Calculated properties

At the r2SCAN level, substitutional Cu solute on the Ru site at a coherent (111) twin boundary in Ru [Fm-3m, cubic] (remark: this method missed its lab check; the reference site may not be converged) shows a Δγ per 1% of sites (dilute random solution estimate) of 5.1 mJ/m².
According to LAK on r2SCAN geometries, an O atom (bonded to 1 Ga and 3 Zn at 1.83 to 2.23 Å) in reduced-density amorphous InGaZnO4 (ρ = 5.53 g cm⁻³) (defect-free, quenched sample 5) (remark: such values missed their lab check; a learned potential made the glass) has a ¹⁷O quadrupole coupling C_Q (eQV_zz/h) of -2.17 MHz.
According to optB88-vdW//rev-vdW-DF2, the decomposition of surface-bound CH3NH to surface-bound CH2NH and hydrogen adatom on Mo(321) (remark: the same calculation in rev-vdW-DF2 missed its lab check) has an activation energy from the adsorbed reactant of 0.58 eV.
According to scalar-relativistic r2SCAN, the magnesium–tungsten neutral-atom pair in isolation (lowest electronic state found) has a HOMO energy at 2 Å of -3.93 eV, a HOMO energy at 2.2 Å of -3.99 eV, a HOMO energy at 2.4 Å of -4.05 eV and a HOMO energy at 2.6 Å of -4.11 eV.
According to ωB97M-V//ωB97X-D3(BJ), the gas-phase dissociation GeMe2Et → GeMe2 + C2H5 (remark: not checked against measurements; a structure keeps a stray imaginary mode) has a BDE at 0 K of 1.83 eV.
According to DD-r2SCAN, the point defect Si_Hf in monoclinic HfO2 (net spin 0 μB at charge 0 and 1 μB at charge -1, in a metastable form at charge 0) (remark: one vibration describes it poorly; from an extrapolated curve; such values missed their lab check) has a Huang–Rhys factor S for relaxation in charge state -1 from the geometry of charge state 0 of 89.
According to HSE06 (relaxed in HSE06), a single Cl-for-O substitution in an amorphous oxide with cation composition In:Ga:Zn = 1:3:6 (at an O site originally bonded to Ga at 1.85 Å, Zn at 1.96 Å, Zn at 2.05 Å, In at 2.63 Å) (remark: a learned potential made the glass; not checked against measurements; one site in one model) has a reaction energy for filling the oxygen vacancy with ½Cl2 (charge state 0 → +1, Fermi level at the CBM, negative if favorable) of -1.75 eV and a reaction energy for filling the oxygen vacancy with ½Cl2 (charge state +2 → +1, Fermi level at the CBM, negative if favorable) of -1.78 eV.
According to rev-vdW-DF2, the reaction Ni(iPr-dad)* → Ni(CH3CH(CH3)NCHCHNC(CH3)CH3)* + H* on Ni(111) (iPr-dad: 1,4-diisopropyl-1,4-diazabutadiene) (remark: this method missed its lab check) has an activation energy from the adsorbed reactant of 0.56 eV.
At the CCSD(T)//ωB97X-D3(BJ) level, the fragmentation of an isolated SeO(OH) molecule into SeO⁻ and OH upon electron attachment (remark: not checked against measurements) shows a 0 K thermochemical limit for the reaction of 1.17 eV.
According to HISS, an O vacancy in amorphous In-Ga-Zn oxide (In:Ga:Zn = 2:1:3) (162-atom sample no. 6, Fermi level at the conduction band minimum, against ½O2) (remark: a learned potential made the glass; not checked against measurements) has a formation energy of the most favorable site in the +2 charge state of 2.55 eV and a formation energy of the most favorable site in the 0 charge state of 2.82 eV.
At the HISS level, the point defect K_Ga in wurtzite GaN [P6_3mc, hexagonal] (net spin 1 μB at charge -1 and 0 μB at charge -2) (remark: such values missed their lab check) shows a reorganization energy in charge state -1, from the optimized geometry of charge state -2 of 0.75 eV, a Huang–Rhys factor S for relaxation in charge state -1 from the geometry of charge state -2 of 20, an energy of the effective phonon mode at charge -1, 1D configuration coordinate for the -1/-2 transition of 32 meV, a reorganization energy in charge state -2, from the optimized geometry of charge state -1 of 0.79 eV, a Huang–Rhys factor S for relaxation in charge state -2 from the geometry of charge state -1 of 20 and an energy of the effective phonon mode at charge -2, 1D configuration coordinate for the -1/-2 transition of 35 meV.
At the r2SCAN+rVV10 level, the etch step (*O)3SiCl + HF(g) + HF(g) → (*O)3SiF + HCl(g) + HF(g) (HF replacing Cl, with a second HF as the proton's relay) on α-cristobalite SiO2(101) with 4.9 Cl per nm² (1.63 nm² cell) (remark: charges from the smooth valence density) shows a q_Bader(reacting Si) at the TS of 3.20 e and a q_Bader(reacting Cl) at the TS of -0.65 e.
At the r2SCAN level, Sb-doped Si3Ge (P-4m2, 2.08% of Si sites substituted, 7.5×10²⁰ cm⁻³) (ordered alloy, periodic array of neutral dopants, site beside 2 Si and 2 Ge, at the undoped r2SCAN lattice, site symmetry mm2) (remark: not checked against measurements; another form is close in energy, and other methods may prefer it) shows a mean radius R_1 of the first coordination shell of Sb of 2.588 Å, a shortest distance from Sb to an atom in its first coordination shell of 2.567 Å, a longest bond length around Sb of 2.608 Å, a displacement of the Sb atom from its ideal lattice site of 0.01 Å and a mean nearest-neighbour distance at the substitution site in the pristine host of 2.379 Å.
At the ωB97M-V/SMD//B3LYP-D4 level, the aqueous reaction H2O + Zr(OH)3(OSi(OH)3) → Si(OH)4 + Zr(OH)4 (undissociated molecules at 1 mol/L in pure water, no explicit solvent) (remark: checked against only a few measurements) shows a ΔG at 25 °C of 12.7 kJ mol⁻¹ and an electronic energy change of the reaction of 33.1 kJ mol⁻¹.
At the PBEsol + Boltzmann transport with a constant relaxation time level, Lu3Cu4Ge4 [Immm] (r2SCAN structure, axes a < b < c) (remark: the same calculation in r2SCAN missed its lab check on Hall coefficients for a constant mean free path; a component's sign depends on the scattering that is assumed; so anisotropic that a polycrystal's value can lie far from the mean) shows an ordinary Hall effect (OHE) coefficient in a weak a-axis magnetic field at 295 K (negative for electrons) of 7.50 ×10⁻¹⁰ m³/C, an ordinary R_H at 295 K (H ∥ b, low-field limit, negative if electron-like) of -1.09 ×10⁻¹⁰ m³/C, an ordinary Hall coefficient R_0 in the low-field limit (T = 295 K, H ∥ c, negative for electrons) of 9.17 ×10⁻¹⁰ m³/C and a 295 K ordinary Hall coeff. (low field, avg. over directions, − for electrons, + for holes) of 5.19 ×10⁻¹⁰ m³/C.
According to r2SCAN+rVV10, MoO2Br2 adsorbed on bare Cu(111) (0.88 nm² cell) has a Δμ per cell on adsorption (positive for positive end outward) of -0.20 e Å, a Φ(with adsorbate) − Φ(without adsorbate) of 0.42 eV, a ZPVE contribution to the adsorption energy of -0.01 eV and a harmonic adsorption entropy at 250 °C and 1 bar of -178 J/(mol K).
According to LAK on r2SCAN geometries, a Zn atom (bonded to 4 O at 1.99 to 2.09 Å) in a-In–Ga–Zn–O with cation ratio In:Ga:Zn = 4:2:3 (defect-free, quenched sample 2) (remark: such values missed their lab check; a learned potential made the glass) has a ⁶⁷Zn quadrupolar coupling constant C_Q of 21.8 MHz.
According to scalar-relativistic MP2, the manganese–yttrium neutral-atom pair in isolation (lowest electronic state found, spin-unrestricted) (remark: unlike r2SCAN's) has a net number of unpaired spins at a separation of 0.45 Å of 2, a net number of unpaired spins at a separation of 0.5 Å of 0.00, a net number of unpaired spins at a separation of 1.5 Å of 0.00 and a net number of unpaired spins at a separation of 2.2 Å of 4.
According to B2GP-PLYP-D3(BJ)//ωB97X-D3(BJ), the Br⁻ + CoOBr⁺ (rearranged) ion-pair channel of gas-phase CoOBr2 under electron impact (remark: not checked against measurements) has a 0 K thermochemical limit for the reaction of 7.71 eV.
According to r2SCAN, Ca2MgPd2 [Immm] (remark: not checked against measurements) has an aa component of the squared intraband plasma frequency, (ħω_p,aa)² of 30.1 eV², a bb component of the squared intraband plasma frequency, (ħω_p,bb)² of 27.6 eV² and a (ħω_p,c)² of 21.2 eV².
According to rev-vdW-DF2, the band of the twist of SiH2 bonded to Cl and Sn (one mode per cell) at the reacting site after the step SiH2Cl2(g) → SiH2Cl* + Cl* (at the two atoms of one dimer (bare Si and bare Sn)) on H/Si(001)-(2×1) (fully covered apart from the reacting sites) (2.4 nm² cell) (remark: the product may have lower forms) has a harmonic wavenumber of 653 cm^-1.
According to HSE06 on r2SCAN+rVV10 geometries, lutetium- and fluorine-doped TiO2 of the α-PbO2 type (1 Lu in place of titanium and 1 F in place of oxygen in 8 formula units) (lowest arrangement found, stress-free) (remark: the same calculation in r2SCAN+rVV10 missed its lab check; these methods wrongly put other TiO2 phases below rutile; the α-PbO2-type cell's phonons weren't tested) has a total energy referenced to the rutile polymorph of -8.4 meV per formula unit.
At the r2SCAN level, a free-standing 3.07 nm thick (111) film of Al3Sc [Pm-3m] (13 atomic layers, 300 K, current along [10-1], by projection on atomic spheres) shows a relative contribution of atomic layer 1 from the top (aluminum and scandium) to the ballistic conductance of 8.8 %, a relative contribution of atomic layer 2 from the top (aluminum and scandium) to the ballistic conductance of 8.1 %, a relative contribution of atomic layer 3 from the top (aluminum and scandium) to the ballistic conductance of 6.3 %, a relative contribution of atomic layer 4 from the top (aluminum and scandium) to the ballistic conductance of 6.6 %, a relative contribution of atomic layer 5 from the top (aluminum and scandium) to the ballistic conductance of 8.0 % and a relative contribution of atomic layer 6 from the top (aluminum and scandium) to the ballistic conductance of 8.2 %.
According to ωB97M-V/SMD//B3LYP-D4, the aqueous cleavage of the Si-O bond of Si(OH)2-O in the ring Si(OH)2O(Si(OH)2O)3 (a cluster model of SiO2) by acid hydrolysis with H3O⁺ (3 further explicit waters, etchant at 1 mol/L, associative path) (remark: this method missed its lab check; the change with temperature is unreliable; probably too high, as the hydronium must stay beside the bond) has an effective activation Gibbs energy at 80 °C (maximum rise above the lowest preceding minimum, reactants included) of 95.3 kJ mol⁻¹, a decadic logarithm of the Eyring–Polanyi rate per bond in s⁻¹ at 80 °C with etchant at 1 mol dm⁻³ of -1.2, an effective activation Gibbs energy at 160 °C (maximum rise above the lowest preceding minimum, reactants included) of 113.1 kJ mol⁻¹ and a decadic logarithm of the Eyring–Polanyi rate per bond in s⁻¹ at 160 °C with etchant at 1 mol dm⁻³ of -0.7.